{"compound": "MoF5(ads) → MoF4(ads) + F(ads) on Mo(110) at a CH3 precoverage of 7.1 nm⁻²", "system": "supercell area of 1.12 nm²", "method": "RPBE//rev-vdW-DF2", "remark": "the barrier may be too high, as the path starts above the reactants' lowest state", "transition-state energy relative to the gas-phase reactant [eV]": 0.22, "transition-state energy relative to that on the clean surface, both referenced to the gas phase [eV]": 2.71}
{"compound": "reaction HCOOH* → HCO* + OH* on Ru(0001) precovered with 1.3 dmpd per nm²", "system": "1.59 nm² cell, dmpd: 2,4-dimethylpentadienyl", "method": "RPBE//rev-vdW-DF2", "remark": "any barrier to entering the layer is left out", "transition-state energy relative to the gas-phase reactant [eV]": 0.49}